When the strontium–vacancy complex (Sr_Hf–Va_O) in ordered Hf0.5Zr0.5O2 (space group Pc) (polar orthorhombic phase, Hf and Zr in alternate (001) planes, charge -1, spin 1/2, on the O site with 2 Hf and 1 Zr at a mean 2.11 Å, about C1 symmetry, nucleus: O with 2 Hf at 2.09 to 2.33 Å and 2 Zr at 2.16 to 2.24 Å, 2.24 Å from the atom with the most spin) is calculated with DD-PBE0 on HSE06 geometries (remark: the sign means little, as η is near 1), the ¹⁷O quadrupolar coupling constant CQ is -0.99 MHz.
We ran DD-PBE0 on HSE06 geometries on the fluorine–hydrogen complex (F_O–H_i) in hafnon (HfSiO4) (charge -1, spin 1/2, about C1 symmetry, nucleus: O with 1 Si at 1.65 Å and 2 Hf at 2.16 to 2.22 Å, 4.43 Å from the atom with the most spin) (remark: this charge is never the stable one; the sign means little, as η is near 1) and found that its ¹⁷O quadrupolar coupling constant CQ is 3.34 MHz.
We ran r2SCAN on HSE06 geometries on sulfur on the oxygen site in sapphire (Al2O3) (charge +1, spin 1/2, about C2 symmetry, nucleus: O with 4 Al at 1.84 to 2.06 Å, 2.74 Å from the atom with the most spin, mean of 2 alike) (remark: this charge is never the stable one) and found that its ¹⁷O quadrupolar coupling constant CQ is 2.37 MHz and its spin density integrated over the atom's Voronoi cell is 0.013 electrons.
When the nitrogen–sodium complex (N_O–Na_Mg) in MgO (charge +3, spin 1/2, about C1 symmetry, nucleus: O with 6 Mg at 1.89 to 2.22 Å, 2.98 Å from the atom with the most spin) is calculated with r2SCAN on HSE06 geometries, the ¹⁷O quadrupolar coupling constant CQ is 0.41 MHz and the spin density integrated over the atom's Voronoi cell is 0.007 electrons.